When Al2Ge2O7 in Fdd2 is calculated with HSE06, the least vertical distance from the electrons' band to the next, near its edge, in HSE06, up to 5 eV is 1.88 eV. When a TaNi4IrAuTe2(100) slab in C2/m, No. 12 is calculated with r²SCAN (remark: on (100), next to Au), the barrier to splitting gaseous H2O in r2SCAN is 1.30 eV, the barrier to splitting adsorbed H2O in r2SCAN is 1.55 eV, the transition-state energy for splitting H2O in r2SCAN is 1.30 eV and the energy of H2O's fragments side by side in r2SCAN is 0.94 eV. We ran r²SCAN on Bi3CrGeVO12 in P21/m, No. 11 and found that its net moment is 0.0 μB/atom. We ran HSE06+D3 on Sc2TeSe2 in R-3m, No. 166 and found that its net moment is 0.0 μB/atom. We ran r²SCAN on InGa2AlO6 in P21/m, No. 11 and found that its cohesive energy is 5.18 eV/atom. When HfCu2Si2 in Cmcm, No. 63 is calculated with r²SCAN, the shear modulus is 86 GPa and the Young's modulus is 216 GPa. We ran r²SCAN on Hf3GeO8 in I-42m, No. 121 and found that its bulk modulus is 229 GPa. We ran r²SCAN on LiLa3MgO6 in R-3c, No. 167 and found that its density is 6.32 g/cm³ and its cohesive energy is 6.17 eV/atom. When LiCu2BeAlTe4 in Pnma, No. 62 is calculated with r²SCAN, the energy of formation is -0.4 eV/atom. When a Zr4SiC3(10-12) slab in P63/mmc, No. 194 is calculated with r²SCAN, the surface energy is 2.3 J/m2. When Sr4In in P21/c is calculated with r²SCAN, the shear modulus is 9 GPa and the Young's modulus is 23 GPa. When a Ni5As4S2(0001) slab in P-3m1, No. 164 is calculated with r²SCAN, the adsorption energy of whole H2S in r2SCAN is -0.09 eV. When Cu3In(BO3)2 in R-3, No. 148 is calculated with r²SCAN, the shear modulus is 44 GPa and the Young's modulus is 118 GPa. When Mg2Mo3O8 in P63mc is calculated with r2SCAN+U, the density is 5.41 g/cm³ and the energy above competing phases is 68 meV/atom. We ran RPA, on RPBE's structures on a MgFe2Ir2(001) slab in P4/nmm, No. 129 (sites: 1) and found that its adsorption energy of H in the RPA is -0.07 eV. We ran an estimate of Ce³⁺'s light (r2SCAN+U ΔSCF and a learned potential's force constants, scaled to measurement) on lithium strontium orthosilicate in P3121, No. 152 and found that its estimated energy of Ce³⁺'s 5d-4f emission is 3.09 eV. We ran r²SCAN on Ag3AsS4 in Pmn21 and found that its energy of formation is -0.2 eV/atom. We ran r²SCAN on a Cd4Ta3SbO14(12-32) slab in R-3m, No. 166 (remark: may be polar) and found that its surface energy is 1.6 J/m2. When AgSbO3 in Fd-3m (element: Ag, temperature: 600, vacancies: 0) is calculated with PET-MAD corrected by r2SCAN, by classical dynamics (remark: an upper limit), the log tracer diffusion coefficient of Ag (or its upper limit) at 600 K in the perfect crystal is -8.00 log₁₀ of cm²/s and the log10 of Ag's ionic conductivity (or its upper limit) at 600 K in the perfect crystal, in dynamics under a potential corrected by DFT is -3.35 S/cm. We ran HSE06 on LiAcMo6Se6S2 in P1, No. 1 and found that its computed least direct gap is 1.74 eV. We ran r²SCAN on NaTa11B4Bi2 in Pmmm, No. 47 and found that its shear modulus is 57 GPa and its Young's modulus is 148 GPa. We ran BEEF-vdW, on RPBE's structures on the (110) surface of C15 HfZn2 in Fd-3m (slab: large) and found that its adsorption energy of Cl by BEEF-vdW is -2.81 eV, its adsorption energy of OH by BEEF-vdW is -2.48 eV and its adsorption energy of Cl less that of OH by BEEF-vdW is -0.33 eV. When NiPt8 in I4/mmm, No. 139 is calculated with r²SCAN, the net moment is 0.3 μB/atom. We ran r²SCAN on a Zr2VRe3(01-12) slab in R-3m, No. 166 and found that its work function is 4.0 eV. When sainfeldite (Ca5(HAsO4)2(AsO4)2·4H2O) is calculated with r²SCAN, the energy of formation is -1.9 eV/atom. When MgPH in Ama2, No. 40 is calculated with HSE06 with spin-orbit coupling where it matters, at 300 K, the density-of-states mass of the holes in HSE06 is 0.72 mₑ. When Gd2CrO6 in C2/c, No. 15 is calculated with r²SCAN, the volume is 13 Å³/atom. When KW7N12 in P-31m is calculated with BEEF-vdW, the volume is 13 Å³/atom. We ran r²SCAN on a C16 Zr2Ni(100) slab (spin polarisation off) and found that its surface energy is 2.0 J/m2. When Co3Ga4 in Amm2, No. 38 (spin polarisation off) is calculated with r²SCAN, the volume is 13 Å³/atom. When the (118) surface of Ac3Ni4Rh2B6C3 in I4/mmm (no spin) is calculated with GGA-PBEsol, the surface energy is 1.6 J/m2. We ran r²SCAN on ZrTiNbN4 in P2/m and found that its density is 5.73 g/cm³, its energy above competing phases is 141 meV/atom, its cohesive energy is 6.58 eV/atom and its states at Fermi level is 0.22 per eV per atom.